DFT results

crystal; space group; system; theory; result
tetragonal SnTiBa2O6; #123; +3% strain along the [100] axis, no transverse cell relaxation; DFT-PBEsol; average electron effective mass 0.38 m₀
rhombohedral ordered Hf0.8Zr0.2N; #166; (010) in-plane biaxial strain of +1%; DFT-PBE; DOS near E_F (about ±0.2 eV) 0.312 states/eV per atom